| compound | symmetry | theory | remark | top optical phonon [cm-1] |
|---|---|---|---|---|
| CoCu2 | Fm-3m | PBE | without LO-TO splitting | 240 |